Crystal  Case  Functional  Remark  Free energy change ΔG for the reaction at 298 K, 1 bar [kJ mol⁻¹]  Free energy change ΔG for the reaction at 500 K, 1 bar [kJ mol⁻¹]  Free energy change ΔG for the reaction at 700 K, 1 bar [kJ mol⁻¹]
gas-phase reaction MoCl5(AsH3) → MoCl5 + AsH3  -  ωB97M-V//PBE0-D3(BJ)  this method missed its lab check  -1  -32  -62
gas-phase reaction Fe(Me-amd)2 + H2O → Fe(OH)(Me-amd) + HMe-amd  Me-amd: N,N'-dimethylacetamidinato  ωB97M-V//PBE0-D3(BJ)  not checked against measurements; a ground state's spin is unsure  18  7  -5